Computed values

Within HSE06, interstitial F next to interstitial H in InGaZnO4 (space group P2/m) (with its cations ordered, net spin 1 μB at charge +1 and 0 μB at charge 0) (remark: the same atoms are lower as another defect; such values missed their lab check) is found to have an effective phonon energy (charge +1, along the +1/0 configuration coordinate) of 25 meV, a relaxation energy (charge 0, from the geometry of charge +1) of 1.49 eV, a Huang Rhys factor (charge 0, from the geometry of charge +1) of 45, an effective phonon energy (charge 0, along the +1/0 configuration coordinate) of 30 meV and an emission width at 0 K (electron capture at charge +1) of 0.56 eV.

Within RPBE//r2SCAN+rVV10, the etch step (*CH2)(*O)2SiF + H(g) → (*O)2SiHF + *CH2• (H• breaking the Si-C back bond, from the Si side; CH2 in place of one of the site's O neighbours) on SiO$_2$(101) (α-cristobalite) with a surface hydroxyl density of 4.9 nm⁻² in the form of single silanols (1.63 nm² cell) (remark: r2SCAN+rVV10 missed its lab check on barriers; semilocal DFT tends to lower or remove radicals' barriers) is found to have an activation barrier (from the adsorbed state) of 0.84 eV, a transition-state energy (relative to the separated reactants) of 0.90 eV, a reverse barrier of 0.18 eV and an overall barrier (largest rise from any state to a later one) of 0.90 eV.